When In substituting for Si in MgNi2Si2 (I4/mmm) (1 in 10) is calculated with r²SCAN+rVV10, the energy of substitution is 1.53 eV.
We ran DFT (r2SCAN) on the (010) surface of BiAs3Se6 (P21/m) (7.7 Å slab) and found that its electron affinity (EA) is 4.61 eV.